First-principles data

amorphous form of InGaZnO₄, O atom (neighbours Ga at 1.95 Å (which has 4 O), Zn at 2.04 Å (4 O), Zn at 2.07 Å (5 O), In at 2.10 Å (5 O)), non-defective cell, melt-quench realization 1, spectrum broadened by 1 eV, photon energies calibrated using the experimental ZnO peak / LAK with a full core hole on r2SCAN geometries (remark: not checked against measurements; a learned potential made the glass) / O K-edge absorption cross section at the 1st of 3 peaks: 0.94 Mb / absolute height of the 2nd of 3 peaks in the oxygen K-edge absorption spectrum: 0.84 Mb / O K-edge absorption cross section at the 3rd of 3 peaks: 0.87 Mb